First-principles data

[DFT-HSE06] GeS (P2_1/c): calculated electronic band gap = 1.73 eV [experimental value: GeS (orthorhombic, Pnma): band gap = 1.65 eV (direct)]